{"formula": "K2NiF4-type C2S", "case": "pressure: 8 GPa", "xc": "HSE06 hybrid DFT", "theoretical VBM–CBM gap [eV]": 6.12}
{"formula": "orthorhombic CoNi2PtSi5", "sg": "Imm2, orthorhombic", "case": "+3% (001) biaxial strain", "xc": "TM", "theoretical VBM–CBM gap [eV]": 0.00}